Calculated properties

Formula & Symmetry & Theory & Volume [Å³ per atom] \\
\hline
Ti2MoPt & P4/mmm & EAM (force field) & 16 \\